DFT results

three-coordinated vacancy adjacent to two Sn dopants in the polar phase of HfO$_{2}$ (Δμ(O) = −2 eV) by HSE06 -> trap depth of the first electron 3.24 eV, optical detrapping energy of the first captured electron 4.75 eV, E$_{B}$ 0.471 eV